Nb2LiKSe4 in P-3m1, +1% strain applied along the [11-20] axis | DFT-PBEsol | volume per atom 20.0 A^3/atom
CoPdSi2 in P21 | SevenNet-0 (machine-learned potential) | volume per atom 12.6 A^3/atom
TlZnGd in P6_3/mmc, ε_biax = +0.8% in the (0001) plane | PBE+U | magnetic moment 2.50 μB per atom
I-AuBr in I41/amd, -1% biaxial strain in the (110) plane | HSE06@PBE | theoretical E_g (direct) 2.313 eV
Bi2Mo3Zr3 in R32, -3% biaxial strain in (0001), no Poisson relaxation | PET-MAD-S 1.6 (machine-learned potential) | E_strained − E_unstrained 41.72 meV/atom | direction-averaged in-plane stress σ_ip (positive for tension) -12.38 GPa
wurtzite CuI in P63mc, +1.6% uniaxial strain along [0001] | DFT-PBE (remark: doubtful) | ε_∞ (isotropic average) 6.181 | orientationally averaged refractive index in the long-wavelength limit 2.486 [lab value: unstrained CuI (phase not stated): refractive index = 2.346 (at 589 nm, cubic form); unstrained CuI (zincblende, F-43m): electronic permittivity = 5.5]
Al2CuO4 spinel | DFT (LDA) (remark: doubtful) | mean density of states in a window of roughly ±0.4 eV centred on E_F 0.413 states/eV per atom | spin polarization near the Fermi level -94.87 %
Ni9PtFe2 in P4/mmm | MACE-MPA-0 (machine-learned potential) | shear modulus (VRH average) 97.27 GPa | modulus of elasticity (Hill average) 253.1 GPa | single-crystal elastic constant C11 293.0 GPa | single-crystal elastic constant C12 172.2 GPa | single-crystal elastic constant C13 168.5 GPa | single-crystal elastic constant C33 303.5 GPa
ordered Hf0.5Zr0.5O2 in I4_1/a | DFT-PBE | volume per atom 11.4 A^3/atom
CuZr in Cm, +1% biaxial strain in the (100) plane | DFT-PBE | cell parameter a 6.450 angstrom | cell parameter along the b axis 8.365 angstrom | length of lattice vector c 5.464 angstrom | crystallographic density D_x 7.263 g/cm3 | average nearest-neighbor distance 2.672 angstrom | shortest Zr–X distance (X in the first shell) 2.746 angstrom [lab value: unstrained CuZr (amorphous): density = 7.3 g/cm³]
Ge2SSe in R-3m | DFT (LDA) (remark: without LO-TO splitting) | ω_max(Γ) 208 1/cm
mixed-valence perovskite AuCsI3 | HSE06@PBE | theoretical bandgap energy 1.14 eV [lab value: band gap = 1.31 eV]
Sn2Ag3Au3 in Pmm2 | PET-OMAD-S (machine-learned potential) | shear modulus (VRH average) 13.76 GPa | modulus of elasticity (Hill average) 39.45 GPa
GaSe, sheet, +0.8% biaxial strain in its plane | HSE06@PBE | electron affinity χ 3.52 eV
Al2ZnP2I2 in C2, ε_biax = -2% in the (001) plane | MACE-MPA-0 (machine-learned potential) | volume per atom 29.1 A^3/atom
CuAu-type In0.5Ga0.5P, -0.75% strain applied along the [110] axis | DFT-PBEsol | average transverse strain 0.254 %